We ran r2SCAN meta-GGA on an H atom (of a hydroxyl; nearest O at 1.025 and 1.43 Å; its O has Ga at 1.81 Å (which has 4 O), In at 2.09 Å (5 O)) at an O vacancy holding two H (charge +2; as one H on metal and a hydroxyl; the missing O was bonded to 1 Ga and 3 Zn; nearest metals Zn at 1.8 Å, Zn at 1.9 Å, Zn at 2.1 Å, Ga at 2.4 Å and In at 3.4 Å) in amorphous In-Ga-Zn oxide (In:Ga:Zn = 1:2:1) (remark: such values missed their lab check, which had only other elements; a learned potential made the glass) and found that its ²H QCC (C_Q) is 0.137 MHz and its asymmetry parameter of the nuclear quadrupole interaction is 0.15.
We ran transition-state theory on optB88-vdW//r2SCAN+rVV10 on the reaction N-H* + WCl5 → N-WCl4* + HCl at a full inhibitor layer of acetylacetone (enol) (bound by Hacac + NH2* → C5H7O2* + NH3; 3.4 per nm²) on amorphous Si3N4 surface with 4.3 NH2 nm⁻² and 4.3 NH nm⁻² (cell footprint 1.16 nm², gas pressure set to 10 Pa) (remark: not checked against measurements; a structure isn't fully relaxed; from a constrained structure, not a true saddle; its edge-sharing tetrahedra may be unusually reactive; one patch of a glass that a learned potential made; other bonds change too; the final products' energy is unknown; the slab has a lower form; with estimated vibrations) and found that its log10 of the site-normalized net reaction rate in s⁻¹ at 250 °C, with competing channels neglected is -30.2, its log10 of the site-normalized net reaction rate in s⁻¹ at 400 °C, with competing channels neglected is -22.4 and its log10 of the site-normalized net reaction rate in s⁻¹ at 550 °C, with competing channels neglected is -18.6.
When SiMe3(NHSiMe3) adsorbed on diamond(100)-(2×1), with one H on each dimer atom (undissociated, 0.99 molecules/nm²) is calculated with r2SCAN+rVV10, the Q_Bader(adsorbate), net is -0.01 e and the adsorption-induced change in vacuum level, ΔE_vac is 0.08 eV.
When CuBr(g) + e⁻ → Cu⁻(g) + Br(g) is calculated with PBE0-D3(BJ)//ωB97X-D3(BJ) (remark: not checked against measurements; includes a large, rough spin-orbit shift), the thermochemical threshold at 0 K is 2.11 eV.